First-principles data

diamond-cubic Si (at 8 GPa) was studied in HSE, where its calculated band gap equals 1.0 eV. In experiments on Si (diamond, Fd-3m) at ambient pressure, the band gap is 1.14 eV.
Sn2Cu5Ag [Pm] was studied in GGA-PBEsol (remark: doubtful), where its density of states within about 0.2 eV of the Fermi level equals 0.277 states/eV per atom.